DFT results

Task: estimate the PBEsol on HSE06 geometries result for the (Lu(Hf)–Sc(Hf)) defect complex in monoclinic HfO2 (charge -1, spin 1/2, about C1 symmetry, nucleus: Sc with 7 O at 2.06 to 2.25 Å, part of the defect, 2.1 Å from the atom with the most spin) (remark: this charge is never the stable one).
Answer: Voronoi spin population of the atom -0.012 electrons

Task: estimate the HSE06 result for the (La(Zr)–Ti(Hf)) defect complex in ordered Hf0.5Zr0.5O2 (Pc) (polar orthorhombic phase, Hf and Zr in alternate (001) planes, charge -2, spin 1/2, about C1 symmetry, nucleus: Ti with 7 O at 1.92 to 2.48 Å, part of the defect and with the most spin).
Answer: Voronoi spin population of the atom 0.901 electrons, local s-channel spin population (PAW-sphere projection) 0.005 electrons, p-orbital spin population in the atom's PAW sphere 0.006 electrons and atomic d spin population ρ_d (PAW sphere) 0.866 electrons

Q: What does DD-PBE0 on HSE06 geometries give for the (Zn(Si)–Cr(i)) defect complex in diamond cubic Si (charge -1, spin 5/2, about C3v symmetry, nucleus: Cr with 1 Zn at 2.48 Å and 9 Si at 2.51 to 2.78 Å, part of the defect and with the most spin)?
A: The Voronoi spin population of the atom is 3.599 electrons.

Task: estimate the r²SCAN on HSE06 geometries result for Mg on Si's site next to N on C's site in 4H-SiC (P63mc) (4H polytype, charge 0, spin 1/2, on the hexagonal site of C and the quasi-cubic site of Si, about C1 symmetry, nucleus: C with 4 Si at 1.88 to 1.90 Å, 2.88 Å from the atom with the most spin, the lower in isotropic coupling's size of 2 such).
Answer: Voronoi spin population of the atom 0.059 electrons

Q: What does PBEsol on HSE06 geometries give for the (F(N)–F(N)) defect complex in alpha-GaN (charge +1, spin 1/2, about C1 symmetry, nucleus: F with 2 Ga at 1.94 to 2.02 Å and 1 F at 2.22 Å, part of the defect, 4.18 Å from the atom with the most spin) (remark: this charge is never the stable one)?
A: The Voronoi spin population of the atom is 0.001 electrons.

Task: estimate the PBEsol on HSE06 geometries result for Cu(Ga) in cubic GaP (charge 0, spin 1, about C3v symmetry, nucleus: P with 1 Cu at 2.27 Å and 3 Ga at 2.34 Å, 2.27 Å from the atom with the most spin) (remark: sensitive to the k-mesh).
Answer: Voronoi spin population of the atom 0.045 electrons

Task: estimate the DD-PBE0 on HSE06 geometries result for the (Ga(Zr)–Si(Zr)) defect complex in monoclinic O2Zr (charge 0, spin 1/2, about C1 symmetry, nucleus: Si with 4 O at 1.64 to 1.66 Å, part of the defect, 2.88 Å from the atom with the most spin) (remark: a lower, rearranged state exists).
Answer: Voronoi spin population of the atom -0.005 electrons